Compound  Case  Method  Remark  Result
aqueous cleavage of the B-O bond of B(OH)2-OSi(OH)3 (a cluster model of borosilicate glass) by F⁻ with NH4⁺  3 additional explicit water molecules, 1 M preassociated etchant, associative pathway  r2SCAN-D4/SMD//B3LYP-D4  this method missed its lab check  Gibbs energy of the reactant complex relative to the separated reactants (25 °C) -3.5 kJ/mol; Gibbs energy of the first transition state relative to the separated reactants (B-F forms, 25 °C) 29.8 kJ/mol; Gibbs energy of the intermediate relative to the separated reactants (adduct, 25 °C) -3.1 kJ/mol; Gibbs energy of the second transition state relative to the separated reactants (B-O breaks, 25 °C) 48.9 kJ/mol; Gibbs energy of the product complex relative to the separated reactants (25 °C) 1.4 kJ/mol
aqueous cleavage of the Ge-S bond of Ge(OH)3-SGeH3 (a cluster model of sulfur-passivated germanium) by F⁻  3 additional explicit water molecules, 1 M etchant, associative mechanism  PBE0-D3(BJ)/SMD//B3LYP-D4  this method missed its lab check; the change with temperature is unreliable  log10 of the Eyring rate per bond in s⁻¹ (80 °C, 1 mol/L of etchant) 4.5